First-principles data

At the ωB97M-V//ωB97X-D3(BJ) level, the gas-phase dissociation WF2(OH) → WF(OH) + F (remark: not checked against measurements; a ground state's spin is unsure) shows a dissociation energy at 0 K of 5.18 eV. At the HISS + transition-state theory with r2SCAN prefactors level, an intact H2 molecule in the interstitial space of amorphous In–Ga–Zn oxide (In/Ga/Zn = 10/1/1) (averaged over sites bordering voids) (remark: a learned potential made the glass; not checked against measurements) shows a decimal logarithm of the lowest-barrier H2 hopping rate per second at 100 °C, charge 0 of -1.6, a decimal logarithm of the lowest-barrier H2 hopping rate per second at 250 °C, charge 0 of 2.4 and a decimal logarithm of the lowest-barrier H2 hopping rate per second at 400 °C, charge 0 of 4.6.